Within r²SCAN, Rb2Mn2FeO4 (#15) is found to have a max. atomic spin moment ms of 4.370 μ_B.
Within r²SCAN, Cr8AgO13 (#148) is found to have a max. atomic spin moment ms of 2.830 μ_B.
PbCaFeTaO6 (#216) was studied in PBE, where its max. atomic spin moment ms equals 3.996 μ_B.
Within LDA, a 2D sheet of chromium(III) oxychloride (remark: doubtful) is found to have a max. atomic spin moment ms of 2.780 μ_B.
Ca2NiReO6 (#87) was studied in PBE+U, where its max. atomic spin moment ms equals 1.800 μ_B.
Within PBEsol, tetragonal Ba2CoSi2O7 is found to have a max. atomic spin moment ms of 2.542 μ_B.
Within PBE, LaNi3B (#74) is found to have a max. atomic spin moment ms of 0.000 μ_B.
Within PBEsol, AgCrHfS4 (#10) (+1.6% uniaxial deformation along [100], cell otherwise fixed) is found to have a max. atomic spin moment ms of 2.783 μ_B, an energy difference ΔE with respect to the unstrained lattice of 1.764 meV/atom and a uniaxial tensile stress (negative in compression) of 1.950 GPa.
Within PBE, ZrTaV2Co2 (#38) is found to have a max. atomic spin moment ms of 0.000 μ_B.
KNaNiF4 (I4mm) (+2% uniaxial strain along [110]) was studied in PBEsol, where its max. atomic spin moment ms equals 1.706 μ_B, its energy difference ΔE with respect to the unstrained lattice equals 0.786 meV/atom and its uniaxial tensile stress (negative in compression) equals 1.116 GPa.
Within PBEsol+U, potassium iron(II) fluoride (#140) is found to have a max. atomic spin moment ms of 3.872 μ_B. Measurements on KFeF3 (perovskite, Pm-3m) find an ordered moment of 4.4 μB (for Fe, neutron diffraction).
Within PBE+U, Mn2ZnO3 (Immm) is found to have a max. atomic spin moment ms of 4.580 μ_B.